With r2SCAN+rVV10, we obtain for ZnFeAuSe3 (P1) a density of 6.69 g/cm³, an energy above competing phases of 48 meV/atom, a cohesive energy of 3.49 eV/atom and a states at Fermi level of 0.07 per eV per atom.

Calculations on W4Ge3 (C2/m) with r²SCAN yield a density of 14.74 g/cm³, an energy above competing phases of 116 meV/atom, a cohesive energy of 6.10 eV/atom and a states at Fermi level of 0.29 per eV per atom.